Computed values

formula  space group  method  result
C24H18Cu2I2N4O3  C2  r²SCAN+rVV10  mean atoms-in-molecules (AIM) basin volume for N 13.6 Å³; mean atoms-in-molecules (AIM) basin volume for H 5.8 Å³; mean atoms-in-molecules (AIM) basin volume for Cu 14.8 Å³; mean atoms-in-molecules (AIM) basin volume for C 9.7 Å³; mean atoms-in-molecules (AIM) basin volume for O 16.3 Å³; mean atoms-in-molecules (AIM) basin volume for I 40.5 Å³
Ta5WMo4  P4/mmm  r²SCAN  mean atoms-in-molecules (AIM) basin volume for Ta 15.3 Å³; mean atoms-in-molecules (AIM) basin volume for W 19.0 Å³; mean atoms-in-molecules (AIM) basin volume for Mo 17.7 Å³
Y2Zn3Si  Pmm2  r²SCAN  mean atoms-in-molecules (AIM) basin volume for Y 16.4 Å³; mean atoms-in-molecules (AIM) basin volume for Zn 20.9 Å³; mean atoms-in-molecules (AIM) basin volume for Si 24.2 Å³
Ca3Ga3Ge2  Cmcm  r²SCAN  mean atoms-in-molecules (AIM) basin volume for Ca 15.1 Å³; mean atoms-in-molecules (AIM) basin volume for Ga 27.0 Å³; mean atoms-in-molecules (AIM) basin volume for Ge 30.1 Å³
Sr2Rh4BiAs3  P-4m2  r²SCAN  mean atoms-in-molecules (AIM) basin volume for Sr 17.8 Å³; mean atoms-in-molecules (AIM) basin volume for Rh 20.4 Å³; mean atoms-in-molecules (AIM) basin volume for Bi 22.6 Å³; mean atoms-in-molecules (AIM) basin volume for As 20.0 Å³
Co2Ni3Rh  C2/m  r²SCAN  mean atoms-in-molecules (AIM) basin volume for Co 10.4 Å³; mean atoms-in-molecules (AIM) basin volume for Ni 10.8 Å³; mean atoms-in-molecules (AIM) basin volume for Rh 14.3 Å³
Ba2PdAu3In4  P-4m2  r²SCAN  mean atoms-in-molecules (AIM) basin volume for Ba 27.4 Å³; mean atoms-in-molecules (AIM) basin volume for Pd 24.7 Å³; mean atoms-in-molecules (AIM) basin volume for Au 29.7 Å³; mean atoms-in-molecules (AIM) basin volume for In 22.8 Å³
Sr2CdSbP  Cmc21  r²SCAN+rVV10  mean atoms-in-molecules (AIM) basin volume for Sr 20.9 Å³; mean atoms-in-molecules (AIM) basin volume for Cd 23.7 Å³; mean atoms-in-molecules (AIM) basin volume for Sb 45.9 Å³; mean atoms-in-molecules (AIM) basin volume for P 38.3 Å³